First-principles data

diamond cubic Si (Fd-3m), In on Si's site next to interstitial Ni; r2SCAN meta-GGA; trap level Et − Ev (1+/0) 0.06 eV; acceptor ionization energy (0/1-) 0.37 eV
Ruddlesden-Popper SrLa2Al2O7, (101) face, terminated by half a plane of Sr, with O beneath, from the bulk band edges; r2SCAN meta-GGA; VBM depth below vacuum 3.84 eV
ordered CuIn0.5Al0.5S2 (I-4), (101) face, Cu-terminated, with S beneath, from the bulk band edges; HSE06 hybrid DFT; E_vac − E_CBM 4.02 eV
dibismuth triselenide (Bi2Se3) (P2_1/m), (101) face, Bi2Se3-terminated, with Bi2Se3 beneath, from the bulk band edges; r²SCAN+rVV10; VBM depth below vacuum 5.30 eV
thortveitite-type scandium digermanate (C2/m), (010) face, Sc-terminated, with 2 O beneath; r2SCAN meta-GGA; energy of occupied surface states above the valence band maximum 0.65 eV; mean tensile surface stress (τ11 + τ22)/2 0.1 N/m
Sr2Hf3O8 (C2/m), native Sr interstitial, growth conditions most conducive to defect formation; r²SCAN with HSE06 band edges (remark: further charges may be stable); E_form (EF at midgap) 0.00 eV
ternary skutterudite Rh2Ge3Se3, I replacing Se, crystallographic site 18f, atomic coordinates (0.02, 0.19, 0.33); DD-RSH-CAM; trap level Et − Ev (1+/0) 0.84 eV; donor ionization energy (1+/0) 0.04 eV
Ni2SnP (Pnma), (100) face, Sn-terminated, with Ni beneath; r2SCAN meta-GGA; out-of-plane displacement of outer tin atoms (positive away from the slab centre) -0.04 Å
benitoite-type BaSi4O9, C replacing O, Wyck. 6k, x/a = 0.4, y/b = 0.26, z/c = 0.25; r²SCAN with HSE06 band edges (remark: further charges may be stable); PL band width W(300 K) for electron capture by the 0 state 0.78 eV
RbYS2 (R-3m), (10-11) face, terminated by half a plane of Rb, with S beneath; r²SCAN+rVV10; energy of occupied surface states above the valence band maximum 0.12 eV; mean tensile surface stress (τ11 + τ22)/2 0.5 N/m
scandium carbodiimide (Sc2(CN2)3) (R-3c), Sc vacancy; HSE06 hybrid DFT; trap level Et − Ev (1-/3-) 1.76 eV; trap depth Ec − Et (1-/3-) 2.91 eV
Mn3Sn2Ge (P6/mmm), (10-11) face, terminated by half a plane of Mn, with Sn beneath; r2SCAN meta-GGA; mean tensile surface stress (τ11 + τ22)/2 0.0 N/m
ordered Mg0.25Cd0.75Te (P-43m), Cd vacancy, growth conditions most conducive to defect formation; r²SCAN+rVV10 with HSE06 band edges (remark: further charges may be stable); E_form (EF at midgap) 1.35 eV
zinc-blende gallium monoarsenide, C replacing As complexed with Te replacing As; HSE06 hybrid DFT; Eb for C_As (q = -1) + Te_As (q = +1) → (C_As–Te_As) (q = 0) (energy released on pairing) 0.35 eV
ZnGa2GeN4 (I-42m), (101) face, terminated by half a plane of Zn, with N beneath, from the bulk band edges; r2SCAN meta-GGA; E_vac − E_CBM 3.92 eV
4H-carborundum, vanadium replacing Si complexed with a native C interstitial; r2SCAN meta-GGA (remark: at or just beyond a band edge in HSE06); trap level Et − Ev (1-/2-) 3.00 eV
Rb5LiO2Te (P4/mmm), O vacancy; r²SCAN+rVV10 with HSE06 band edges (remark: further charges may be stable); trap level Et − Ev (2+/1+) 0.09 eV; trap depth Ec − Et (2+/1+) 1.87 eV; trap level Et − Ev (1+/0) 1.34 eV; donor ionization energy (1+/0) 0.61 eV
CoSO4 (Pnma), (100) surface, ending in O over S and 3 O, from the bulk band edges; r²SCAN+U; E_vac − E_CBM 5.90 eV
Ba4Ga2O7 (P2_1/c), native Ga interstitial; HSE06 hybrid DFT; trap level Et − Ev (2-/3-) 4.84 eV; trap depth Ec − Et (2-/3-) 0.20 eV
NbV2S6 (C2/m); r²SCAN+rVV10; average volume per atom 19.0 Å³/atom
monoclinic hafnium(IV) oxide (P2_1/c), Hf vacancy complexed with a Li interstitial; HSE06 hybrid DFT (remark: the host may rearrange around v_Hf–Li_i(0); the host may rearrange around v_Hf(0)); Eb for neutral pair from neutral constituents (energy released on pairing) 5.99 eV
zinc-blende Si0.5Ge0.5, Si vacancy, alloy in an ordered configuration; HSE06 hybrid DFT; trap level Et − Ev (2-/3-) 1.04 eV; trap depth Ec − Et (2-/3-) 0.06 eV
MnMoTeO6 (P21212); r²SCAN+U+rVV10; electron affinity of the monolayer 4.76 eV; out-of-plane distance between a layer's outermost nuclei 7.64 Å; bulk interlayer spacing 8.88 Å; shortest interatomic distance between layers 2.88 Å
GeTa2O6 (Cc), Cl replacing O, position 4a, x/a = 0.42, y/b = 0.42, z/c = 0.08; r²SCAN with HSE06 band edges; no-phonon line energy for hole trapping by the defect in charge state 0 2.72 eV; reorganisation energy λ for hole capture by a centre of charge 0 0.87 eV; avg. phonon energy (h⁺ capture at q = 0) 74 meV; lower-bound estimate of the Huang–Rhys parameter S for hole trapping in charge state 0 11.8; classical NMP hole-capture barrier (initial charge state 0) 0.99 eV; peak photon energy emitted if hole capture by the 0 charge state is radiative 1.85 eV